DFT results

At the r²SCAN on HSE06 geometries level, an Al dopant on a Zn site adjacent to an In monovacancy in IGZO (InGaZnO₄) [P2/m] (Ga and Zn ordered in rows, charge -1, spin 1/2, on the In site with 6 O at a mean 2.19 Å, about Cs symmetry, nucleus: In with 6 O at 2.15 to 2.22 Å, 3.83 Å from the atom with the most spin) (remark: the isotropic part lacks core polarization) shows a ¹¹⁵In isotropic hyperfine constant of -1.33 MHz and a ¹¹⁵In dipolar hyperfine coupling T (A∥ = A_iso + 2T) of 0.40 MHz.